Simulation summary

Q: What does DFT (r2SCAN) give for an O atom (bonded to 3 Ga; 2.79 Å from the defect) at an O vacancy (charge +2; the missing O was bonded to 1 In and 2 Ga; nearest metals In at 2.2 Å, Ga at 2.2 Å, Ga at 2.3 Å, In at 3.4 Å and Zn at 3.4 Å) in amorphous 2:3:1 indium-gallium-zinc oxide (remark: such values missed their lab check; a learned potential made the glass)?
A: The ¹⁷O QCC (C_Q) is 5.03 MHz and the EFG asymmetry parameter η is 0.05.

Q: What does LAK on r2SCAN geometries give for an O atom (bonded to 3 In and 1 Ga; 2.71 Å from the defect) at an O vacancy holding one H (charge -1; as H on metal; the missing O was bonded to 3 In; nearest metals In at 1.7 Å, In at 1.9 Å, In at 2.4 Å, Ga at 3.4 Å and In at 3.4 Å) in amorphous indium gallium oxide with an atomic In:Ga ratio of 1:1 (remark: such values missed their lab check; a learned potential made the glass; metals trap two of the electrons, and in HSE06 such forms are almost never as stable as charge +1)?
A: The ¹⁷O QCC (C_Q) is -2.46 MHz.